DFT results

- Co3Si (space group P63/mmc), Ti substituting for Co, 1 in 18: PBEsol substitution energy -0.83 eV
- orthorhombic Ta2Ti3WRu6 (space group Immm): HISS calculated band gap 0.00 eV